First-principles data

Ga2AlAs2Sb (space group Pm), neutral Sb-on-As antisite (site 3 of 4), 24-atom cell; PBE0; calculated largest energy gap near the Fermi level 1.683 eV; calculated highest occupied to lowest unoccupied eigenvalue gap 1.683 eV
AgAl (space group C2/m), neutral O interstitial, 24-atom cell; DFT (PBEsol); electronic density of states near the Fermi level (within about 0.4 eV) 0.261 states/eV per atom